Computed values

crystal, case, functional, remark, valence band maximum below the vacuum level [eV]
ordered In0.5Ga0.5Te, ultrathin sheet, PBE+D3(BJ), doubtful, 5.35
zirconium(IV) selenide, ultrathin sheet, hybrid DFT (HSE06), -, 5.99
GeCrTe3, sheet, DFT (PBE), -, 4.96
ordered PbS0.5Se0.5, "ultrathin sheet, in-plane strain: +1%, biaxial", DFT (r2SCAN), -, 4.54